Calculated properties

[ωB97M-V//ωB97X-D3(BJ)] gas-phase electron-impact dissociative ionization e + FeCl2 → FeCl⁺ + Cl + 2e (remark: not checked against measurements): thermochemical threshold energy at 0 K = 12.63 eV
[HSE06 on r²SCAN geometries] amorphous In-Ga mixed oxide with a molar In-to-Ga ratio of 1:1, Ga atom (bonded to 4 O; 3.23 Å from the defect) at an O vacancy holding one H (charge -1; as H on metal; the missing O was bonded to 2 In and 1 Ga; nearest metals In at 1.8 Å, In at 2.1 Å, Ga at 2.1 Å, In at 3.7 Å and Ga at 3.7 Å) (remark: such values missed their lab check; a learned potential made the glass; metals trap two of the electrons, and in HSE06 such forms are almost never as stable as charge +1): quadrupole coupling C_Q of ⁷¹Ga = -19.7 MHz
[ωB97M-V//ωB97X-D3(BJ)] gaseous TiF(OH), name: fluoro(hydroxo)titanium: Ti 4s share of the orbital emptied by vertical ionization = 50 %, Ti 3d share of the orbital emptied by vertical ionization = 44 %, root-mean-square radius of the orbital emptied by vertical ionization = 1.6 Å
[rev-vdW-DF2 on r²SCAN+rVV10 geometries] Li adatom on a free-standing 1T-PtS2 monolayer with a nearest-neighbour S divacancy across the layer, one vacancy in the top and one in the bottom face (remark: the same calculation in r2SCAN+rVV10 missed its lab check; the empty opening is metastable): binding energy (at its deepest site, against the free atom, positive if bound) = 2.97 eV, energy relative to the free atom (at the transition state for passing through) = -1.49 eV, energy relative to an adatom on the pristine sheet (at its deepest site) = -0.86 eV, energy relative to an adatom on the pristine sheet (at the transition state for passing through) = 0.63 eV
[HSE06 at r²SCAN's lattice] Si, sulfur-nitrogen pair (S_Si–N_Si), charge +1, C3v symmetry, local vibrational mode: the only one, 2-fold degenerate: harmonic wavenumber (64-site cell, one k-point) = 698 cm-1
[r²SCAN+rVV10] Mn substituting for Ti with an associated O vacancy at the (100) 180° domain wall in the tetragonal phase of PbTiO3, with a and b clamped to SrTiO3, charge 0, defect at (0.5, 0.5, 0.5) and (0.5, 0, 0.5) of the non-polar parent's cell, one defect per 65 Å² of wall, wall moving held flat (remark: not checked against measurements): barrier for the wall to step through the defect (easier direction) = 0.107 eV, barrier for the wall to step through the defect (harder direction) = 0.107 eV, highest overall climb for the wall to pass the defect (easier direction) = 0.775 eV, highest overall climb for the wall to pass the defect (harder direction) = 0.776 eV, barrier for the same area of wall without the defect = 0.317 eV
[ωB97M-V/C-PCM//B3LYP-D4 with no outer waters and a literature proton hydration energy] reaction [FeCl2(H2O)4] ⇌ [FeCl2(OH)(H2O)]⁻ + 2 H2O + H⁺ in aqueous solution (remark: the same calculation in ωB97M-V/SMD missed its lab check): pKa at 25 °C = 7.3
[RPBE] Si dangling bond back-bonded to two Si and one O near the Al2O3/Si(001) interface, 0.6 Å into the Si from interface 1, the upper (001) face of Si against Al2O3, total charge 0, reaction: Si-H + HF → Si-F + H2 (remark: one path at one site in one model; not checked against measurements): energy of the initial state relative to the neutral passivated site alone and HF in the gas = 0.08 eV, energy of the transition state relative to the neutral passivated site alone and HF in the gas = 1.49 eV, energy of the final state relative to the neutral passivated site alone and HF in the gas = 0.25 eV, reaction energy from separated reactants to separated products = -0.84 eV
[scalar-relativistic ωB97M-V] an isolated pair of neutral Ar and Cs atoms, lowest electronic state found, head-on collision, by centre-of-mass energy (remark: not checked against measurements): distance of closest approach (at 1000 eV) = 0.601 Å, distance of closest approach (at 3000 eV) = 0.4078 Å
[PBE0-D3(BJ)//ωB97X-D3(BJ)] the gas-phase dissociative ionization e⁻ + SiCl3(NHMe) → SiCl2(NHMe) + Cl⁺ + 2 e⁻ (remark: not checked against measurements): thermochemical threshold energy at 0 K = 17.61 eV
[HSE06] tetragonal polymorph of ZrO2 (P42/nmc) with 3.12% of its cation sites taken by Sc and 3.12% by Ta, stress-free, one quasi-random Zr30ScTaO64 cell (remark: not checked against measurements): shortest edge of the pseudocubic cell = 5.070 Å, middle edge of the pseudocubic cell = 5.071 Å, longest edge of the pseudocubic cell = 5.202 Å
[r²SCAN on r²SCAN+rVV10 geometries] Al2O3 (amorphous, 7.2 surface OH per nm²), Ge atom (bonded to 4 Cl, and to O of the surface) of intact adsorbed GeCl4, coverage 0.90 per nm² (remark: one small patch, and a learned potential made the glass; the surface is metastable, as it has a lower form; a bond of the surface opens): Bader charge of Ge (ground state) = 2.01 e, Bader charge of Ge (with the core hole, counting its charge) = 2.01 e, adsorbate's gain of Bader electrons with the core hole (which overstates the charge transfer) = 0.21
[r²SCAN] underdense amorphous InGaZnO4 of density 4.75 g/cm³, Ga atom (bonded to 4 O; 3.28 Å from the defect) at an O vacancy (charge +2; the missing O was bonded to 2 In and 1 Ga; nearest metals In at 2.1 Å, In at 2.3 Å, Ga at 2.7 Å, Ga at 3.3 Å and Ga at 3.9 Å) (remark: such values missed their lab check; a learned potential made the glass): quadrupole coupling C_Q of ⁷¹Ga = 10.6 MHz, field-gradient asymmetry η = 0.56
[harmonic transition-state theory on r²SCAN+rVV10//rev-vdW-DF2] reaction Ru(acac)2(CO)2* + O* → Ru(acac)(CO)2* + CH3C(O)2CHC(CH3)O* on Ru(0001), acac: acetylacetonate (remark: the same calculation in rev-vdW-DF2 missed its lab check on barriers; only an estimate, as no saddle converged): log10 of the forward rate constant in s⁻¹ (200 °C, per site at unit coverages) = 0.4, log10 of the forward rate constant in s⁻¹ (300 °C, per site at unit coverages) = 2.8, log10 of the forward rate constant in s⁻¹ (400 °C, per site at unit coverages) = 4.4, log10 of the backward rate constant in s⁻¹ (300 °C, per site at unit coverages) = 0.2
[RPBE on rescaled rev-vdW-DF2 geometries] phosphorus incorporated at one Al lattice site 1.1 Å beneath the Al3Ti(110) surface (Al-terminated) (remark: the same calculation in rev-vdW-DF2 missed its lab check on pure metals): substitution energy (P taken from gaseous PH3 minus 3/2 H2, Al returned to solid Al) = -0.24 eV, segregation energy (from the like site 4.0 Å deep, negative if this site is favored) = 0.22 eV
[r²SCAN+rVV10] HF* on m-ZrO2(001) fluorinated with 7.5 bridging F per nm², coverage 0.93 per nm², reacted: split into F (on Zr) and H (on O), 1 F-H bond opened: nonlocal dispersion term of the adsorption energy = -0.11 eV